First-principles data

the first intermediate in the aqueous cleavage of the Si-Si bond of SiH3-SiH3 (a cluster model of silicon) by F⁻ (1 further explicit water, etchant at 1 mol/L, associative path; at this point: adduct) was studied in ωB97M-V/SMD//B3LYP-D4, where its Wiberg index of the scissile Si–Si bond to the leaving group equals 0.98, its partial charge on the central Si from IAO population analysis equals 0.52 e, its IAO atomic charge on the departing Si atom equals 0.35 e and its WBI of the newly formed Si–F bond equals 0.21.
the first transition state in the aqueous oxidation of the Si-Si bond of SiH3-SiH3 (a cluster model of silicon) by HO2⁻ (4 further explicit waters, etchant at 1 mol/L, multistep oxidation; at this point: Si-O forms) was studied in ωB97M-V/SMD//B3LYP-D4, where its Wiberg index of the scissile Si–Si bond to the leaving group equals 0.99, its partial charge on the central Si from IAO population analysis equals 0.46 e, its IAO atomic charge on the departing Si atom equals 0.36 e and its WBI of the forming Si–O bond equals 0.19.